an O vacancy with added 2 H near the interface of HfO2 on GaN(0001), 0.8 Å into the amorphous HfO2 from interface 1, the Ga face, (0001), of GaN against HfO2
functional: HSE06 hybrid DFT
remark: one site in one model; the passivant doesn't stay bonded at the defect; this method missed its lab check
isotropic hyperfine coupling constant A_iso of the 69Ga nucleus with the most spin density, charge state +3: 904.5 MHz